crystal  space group  theory  minimum optical phonon frequency at q = 0 (r2SCAN, imaginary given as negative) [1/cm]  max. phonon frequency at q = 0 (r2SCAN, without NAC) [1/cm]  r2SCAN minimum phonon frequency ω_min over cell-doubling modes (< 0 if imaginary) [1/cm]  most negative vibrational frequency with the r2SCAN meta-GGA (0 if all frequencies are real) [1/cm]  highest r2SCAN phonon frequency [1/cm]  r²SCAN mean phonon frequency [1/cm]
Al4PtIrNi8Ti2  P4/mmm  r²SCAN, harmonic  80  420  48  0  442  217